formula	symmetry	case	method	remark	result	measured
CaAg	Cmcm	(001) surface, 9.1 Å film	GGA-PBEsol	-	surface energy γ 0.8 J/m2	-
Si4CGe3	R3m	Co substituting for Si (next to 1 C), 1 in 16	GFN1-xTB (tight binding)	-	density of states within about 0.4 eV of the Fermi energy 0.299 states/eV per atom	-
PtNiTe2	R3m	(11-20) surface plane, 5.8 Å thin film	DFT-LDA	-	density of states within about 0.2 eV of the Fermi energy 0.761 states/eV per atom	-
w-boron nitride	P6_3mc	(10-10) surface plane, 13.2 Å thin film	GLLB-SC	-	calculated energy band gap 6.2 eV	bulk BN (hexagonal, P63/mmc): band gap 5.8 eV (298 K)
NbSe2Br2	-	two-dimensional crystal	HSE06@PBE	-	ionisation energy 5.5 eV	-
beta1-NiZn	-	point defect Fe_Ni, Fe doping level: 12.5%	GGA-PBEsol	-	density of states within about 0.4 eV of the Fermi energy 0.507 states/eV per atom; DOS spin polarization near EF -29.43 %; net μ_spin per cell 1.801 μB; largest local spin magnetic moment μ_spin 2.090 μB	-
silicon carbide (SiC)	P6_3/mmc	(10-10) surface plane, 7.4 Å thin film	GGA-PBEsol	-	surface energy γ 3.2 J/m2	SiC (phase not stated): mean surface energy 2.8 J/m² (ceramic)
zinc-blende AlP	F-43m	-	r²SCAN	-	atomic volume 20 A^3/atom	-
GeSiO4	P-421m	(100) surface, 4.4 Å film	HSE06@PBE	-	calculated direct band gap 5.764 eV	-
TaSbO5	Amm2	point defect Vac_O^{0} (next to 2 Sb), 28-atom supercell, elemental reference states	MACE-MPA-0+D3(BJ) (machine-learned potential)	-	formation energy E_f 2.4 eV	-
In2Ga3As5	R3m	(11-20) surface, 8.2 Å film	GGA-PBE	-	calculated direct band gap 1.104 eV	Ga0.6In0.4As (alloy, F-43m): band gap 0.9 eV (polycrystal, direct, n-type, extrapolated to 0 K, optical absorption)
ordered Sn0.5Si0.5C	P6_3mc	point defect Cu_i^{0}, 32-atom supercell	GGA-PBEsol	-	displacement d_max of the most displaced host atom 0.124 Å	-
tetragonal germania	-	(100) surface plane, 6.6 Å thin film	GGA-PBEsol	-	surface energy γ 1.1 J/m2	-
orthorhombic tin(II) sulfide	Pnma	two-dimensional crystal, 2-layer stack	r²SCAN	-	electron affinity χ 3.2 eV	SnS (Pnma): electron affinity 3.65 eV (single crystal, 300 K, XPS and IPES)
Ga4Se3S	P3m1	neutral Li interstitial, 32-atom cell, from the pure elements	DFT-LDA	doubtful: it includes the strain energy of another functional's geometry	formation energy E_f -0.4 eV	-
ordered Mg0.5Zn0.5O	C2/m	-	GGA-PBEsol	-	lattice parameter along the a axis 9.951 Å; b lattice parameter 3.002 Å; c-axis length 5.183 Å; density 5.301 g/cc; mean NN distance 2.108 Å; conventional-cell β 99.99 degrees	-